Simulation summary

V_SiH_3 complex near the SiO2/Si(001) interface (model 2), 2.7 Å deep in Si, measured from interface 1 / r²SCAN (remark: one site in one model; includes a wider rearrangement of the stack; not checked against measurements) / binding energy (positive if bound) relative to 3 separate atoms of interstitial H 7.0 Å into the Si (Fermi level at the VBM of Si): 5.04 eV / binding energy (positive if bound) relative to 3 separate atoms of interstitial H 7.0 Å into the Si (Fermi level at mid-gap of Si): 6.11 eV / binding energy (positive if bound) relative to 3 separate atoms of interstitial H 7.0 Å into the Si (Fermi level at the CBM of Si): 5.59 eV